formula & case & method & remark & result \\
\hline
Ru(CH3C(O)CHC(CH2)O)(acac)2 adsorbed on Ru(10-15) & acac: acetylacetonate & rev-vdW-DF2 & - & q$_{ads}$ (Bader) -1.75 e; ΔΦ upon adsorption (1 adsorbate per 1.69 nm²) -0.73 eV; upper end of the adsorbate's harmonic vibrational spectrum 3099 cm⁻¹ \\
SiF$_{4}$ adsorbed on the Mo(110)(2×1)-O surface with O in threefold hollows at 1/2 ML & adsorbed as the whole molecule, 0.89 per square nanometre & r2SCAN+rVV10 & partly dissociated, with a bond stretched by over 18%; at best metastable, as a reacted form is lower in r2SCAN+rVV10 & adsorbate net charge from Bader analysis 0.02 e; adsorbate-induced work-function shift, Δφ 0.74 eV \\